| Crystal | Symmetry | System | Method | H off-centering distance d_off [Å] |
|---|---|---|---|---|
| 4H-CSi | P6_3mc | H incorporated on the C sublattice (H_C), 4H polytype, quasi-cubic (k) C site, charge +1, H relaxed off the site | DFT (r2SCAN) | 0.99 |